Calculations on the reaction Me-amd* → CH3NC(CH3)NCH2* + H* on Ru(10-11) (Me-amd: N,N'-dimethylacetamidinate) with rev-vdW-DF2 (remark: this method missed its lab check) yield a reaction barrier measured from the adsorbed reactant of 0.66 eV. Calculations on the decomposition of adsorbed MoO(acac) to adsorbed Mo(acac) and an adsorbed O atom on Mo(110) (acac: acetylacetonate) with r2SCAN+rVV10//rev-vdW-DF2 (remark: the same calculation in rev-vdW-DF2 missed its lab check; the barrier may be far too high, as the path may not begin at the reactant's lowest pose) yield a reaction barrier measured from the adsorbed reactant of 1.13 eV. With RPBE//rev-vdW-DF2, we obtain for the reaction Rh(acac)3* → Rh(CH3C(O)CHC(CH2)O)(acac)2* + H* on Rh(111) precovered with 7.6 H per nm² (1.57 nm² cell, acac: acetylacetonate) (remark: the reactant is unbound in this method, so this means little) a reaction barrier measured from the adsorbed reactant of 0.71 eV. With r2SCAN+rVV10//rev-vdW-DF2, we obtain for the reaction HI* → H* + I* on Al-terminated γ-TiAl(110) (remark: the same calculation in rev-vdW-DF2 missed its lab check; the path may rise further; only an estimate, as no saddle converged; the slab's lower magnetic state isn't used) a reaction barrier measured from the adsorbed reactant of 0.05 eV and a transition-state energy referenced to the vapour-phase reactant of -0.23 eV. With RPBE//rev-vdW-DF2, we obtain for the MoSi<sub>2</sub>(10-11) surface reaction SiClI* → SiI* + Cl* (hexagonal crystal structure, Si-terminated slab) (remark: the surface itself rearranges) a reaction barrier measured from the adsorbed reactant of 0.24 eV. With optB88-vdW//rev-vdW-DF2, we obtain for the reaction OH* → H* + O* on Si-terminated C49-TiSi2(021) (axes a < c < b) (remark: the same calculation in rev-vdW-DF2 missed its lab check) a reaction barrier measured from the adsorbed reactant of 0.84 eV. Calculations on CH<sub>2</sub>CHCHCH<sub>2</sub>O* → CH<sub>2</sub>CHCHCHO* + H* on Ir(211) with optB88-vdW//rev-vdW-DF2 (remark: the same calculation in rev-vdW-DF2 missed its lab check) yield a reaction barrier measured from the adsorbed reactant of 0.76 eV. Calculations on the Cu(111) surface reaction CF3COCHCOCF3(ad) → CF<sub>3</sub>C(O)CC(CF<sub>3</sub>)O(ad) + H(ad) (hfac: hexafluoroacetylacetonate) with RPBE//rev-vdW-DF2 yield a reaction barrier measured from the adsorbed reactant of 1.30 eV.